MgMnO8P2Sr [P-1] by r²SCAN+U → maximum local moment m_max 4.14 μB, saturation magnetisation μ_0M_s 0.00 T, lowest energy among non-FM spin configurations, referenced to FM -6 meV per magnetic atom
In3Ti4 [I4/mmm] by DFT (r2SCAN) → maximum local moment m_max 1.11 μB, saturation magnetisation μ_0M_s 0.00 T, magnitude of the spin polarisation P at the Fermi energy 0.00 %, lowest energy among non-FM spin configurations, referenced to FM -20 meV per magnetic atom
GeTi2Zr [I-4] by DFT (r2SCAN) → maximum local moment m_max 0.47 μB, saturation magnetisation μ_0M_s 0.00 T, magnitude of the spin polarisation P at the Fermi energy 0.00 %
A15 Cr3Ge by DFT (r2SCAN) → maximum local moment m_max 2.05 μB, saturation magnetisation μ_0M_s 0.00 T, magnitude of the spin polarisation P at the Fermi energy 0.00 %, lowest energy among non-FM spin configurations, referenced to FM -73 meV per magnetic atom